DD-RSH-CAM gives a Bi substitutional on Mg in normal spinel magnesium aluminium oxide a distance from the Bi atom to its nearest neighbour, O (charge +3) of 1.94 Å, a displacement of the Bi atom from the lattice site (charge +3) of 0.01 Å, a distance from the Bi atom to its nearest neighbour, O (charge +2) of 2.04 Å, a displacement of the Bi atom from the lattice site (charge +2) of 0.01 Å, a distance from the Bi atom to its nearest neighbour, O (charge +1) of 2.12 Å and a displacement of the Bi atom from the lattice site (charge +1) of 0.00 Å.